Q: What does DFT-PBEsol give for MgMn3OTe3 (C2)?
A: The mean distance d_avg of the 4 nearest atoms from the O site is 2.014 Å.

Task: estimate the DFT-r2SCAN result for Cu2CdSiO3Se (Cm).
Answer: mean distance d_avg of the 4 nearest atoms from the O site 2.041 Å